At the DFT-PBE level, HfLu2O4S in No. 166 shows a formation energy of -3.19 eV/atom.